DFT results

InGaZnO4 (amorphous, low density, 4.75 g/cm³), O atom (neighbours Ga at 1.83 Å (which has 4 O), In at 2.08 Å (5 O), Zn at 2.29 Å (5 O); 3.76 Å from the defect) at an O vacancy holding one H (charge -1; as H on metal; the missing O was bonded to 3 In; nearest metals In at 2.0 Å, In at 2.6 Å, In at 2.9 Å, Zn at 3.1 Å and In at 3.6 Å) by r²SCAN (remark: not checked against measurements; a learned potential made the glass; metals trap two of the electrons, and in HSE06 such forms are almost never as stable as charge +1; without the cell's charged background, about 0.2 eV higher per unit of positive charge; with the core hole its sign may differ) => O 1s binding energy shift in the initial-state approximation, relative to the O mean in the pristine film -0.65 eV, change in the atom's initial-state O 1s binding energy on introducing the defect -0.72 eV
non-crystalline In–Ga–Zn oxide with [In]:[Ga]:[Zn] = 1:1:2, O atom (bonded to 2 In and 2 Zn; 2.86 Å from the defect) at an O vacancy holding two H (charge 0; as two H on metals; the missing O was bonded to 1 In and 3 Zn; nearest metals Zn at 1.8 Å, In at 2.1 Å, Zn at 2.1 Å, Zn at 2.6 Å and Zn at 3.5 Å) by r²SCAN (remark: not checked against measurements; a learned potential made the glass; with the core hole its sign may differ) => O 1s binding energy shift in the initial-state approximation, relative to the O mean in the pristine film 0.43 eV, change in the atom's initial-state O 1s binding energy on introducing the defect -0.08 eV
a-In-Zn-O (cation ratio In:Zn = 1:3), O atom (bonded to 1 In and 3 Zn; 3.22 Å from the defect) at an O vacancy (charge 0; the missing O was bonded to 3 In and 1 Zn; nearest metals In at 2.0 Å, In at 2.0 Å, In at 2.7 Å, Zn at 2.7 Å and Zn at 2.9 Å) by r²SCAN (remark: not checked against measurements; a learned potential made the glass; it may ionize in a larger cell; with the core hole its sign may differ) => O 1s binding energy shift in the initial-state approximation, relative to the O mean in the pristine film 0.00 eV, change in the atom's initial-state O 1s binding energy on introducing the defect 0.03 eV
non-crystalline In–Ga–Zn oxide with [In]:[Ga]:[Zn] = 2:2:1, O atom (bonded to 2 In and 1 Ga; 3.54 Å from the defect) at interstitial H (charge -1; as H on metal; nearest metals Ga at 1.6 Å, In at 2.7 Å, Zn at 2.8 Å, In at 3.1 Å and Ga at 3.5 Å) by r²SCAN (remark: not checked against measurements; a learned potential made the glass; usually not the lowest form at this charge; includes a lasting rearrangement of the glass; without the cell's charged background, about 0.2 eV higher per unit of positive charge; with the core hole its sign may differ) => O 1s binding energy shift in the initial-state approximation, relative to the O mean in the pristine film -0.16 eV, change in the atom's initial-state O 1s binding energy on introducing the defect 0.07 eV